Calculated properties

Within revPBE, the (110) CrFeCoSi surface [No. 216] (4.0 Å thick film) is found to have a theoretical band gap Eg of 0.00 eV.
Within PBE, hcp hafnium metal [No. 194] is found to have an average DOS within approximately ±0.4 eV of the Fermi level of 0.877 states/eV per atom.
Within rev-vdW-DF2, WMoS3Te [No. 6] (remark: doubtful) is found to have an effective mass of electrons of 0.65 m_e.
ScInGa4Al6N12 [No. 1] was studied in r2SCAN, where its avg. distance from Sc to its 4 NNs equals 2.074 angstrom.
Within PBE+D3(BJ), the Br(Se) defect (site 2 of 3) in Nb2W2S5Se3 [No. 156] (on 1 of 9 sublattice sites) (remark: doubtful) is found to have an average DOS within approximately ±0.4 eV of the Fermi level of 0.333 states/eV per atom.
Li2BiSbO6 [R3] was studied in PBE, where its ω_max(Γ) of the simulation cell equals 597.4 cm⁻¹ and its alloy formation enthalpy from the R-3 parent compounds LiBiO3 and LiSbO3 equals 3.315 meV atom⁻¹.
Within PBEsol, a slab model of the (110) surface of silicon(IV) oxide (SiO2) (around 12 Å in thickness) is found to have an E_vac − E_VBM of 8.00 eV.
the (110) ThSi2-type barium digermanide surface (10.0 Å thick film) was studied in BLYP, where its vacuum work function equals 2.51 eV.
Within PBE, N substituting for O (4-fold site) in Zn2SnGeO6 [R3] (1 in 24) is found to have a total spin moment ms of the cell of 1 μB and a maximum local spin moment of 0.554 μB.
A neutral Ga-on-Al antisite in Al2GaP2As [Imm2] (30-atom cell) was studied in PBEsol, where its average outward relaxation of the first-neighbor shell around the defect equals -0.004 angstrom and its maximum displacement of a host atom from its unrelaxed position equals 0.007 angstrom.
Within PBE, CsVBr3 [No. 194] (remark: not the ground state) is found to have a maximum local spin moment of 2.717 μB. Measurements on CsVBr3 (P63/mmc) find an ordered moment of 1.8 μB (CsNiCl3 type, for V, extrapolated to 0 K, neutron diffraction).
Within MACE-MPA-0 (machine-learned potential), PdPtGeSi [No. 31] is found to have a S-wave velocity of the polycrystalline material of 2.183 km s⁻¹ and a θD from the mean sound velocity of 291.0 K.
Within LDA, TiWN [No. 8] is found to have a formation enthalpy of -1.17 eV atom⁻¹.
Within PBE, a slab model of the (0001) surface of Pt2Rh (~14 Å thick ({111} of the parent cubic lattice), outermost Pt replaced by Ir) is found to have an average DOS within approximately ±0.2 eV of the Fermi level of 1.667 states/eV per atom.
ZrGeSi4N8 [No. 6] was studied in vdW-DF-C09 (remark: doubtful: it includes the strain energy of another functional's geometry), where its alloy formation enthalpy from the Pm parent compounds GeSi2N4 and ZrSi2N4 equals 21.52 meV atom⁻¹.
the (100) Mn2Fe2Co surface [No. 12] (11.5 Å thick film) was studied in WC, where its average DOS within approximately ±0.2 eV of the Fermi level equals 1.183 states/eV per atom, its electron spin polarization in an energy window around EF equals 20.81 % and its maximum local spin moment equals 3.275 μB.